Formula	Space group	Case	Method	ρ0λ from the directionally averaged conductivity in the constant-mean-free-path approximation [×10⁻¹⁶ Ω m²]
monoclinic Pd13Ga5	C2/m, No. 12	r2SCAN-relaxed structure, b < c < a	r2SCAN with spin–orbit coupling	22.0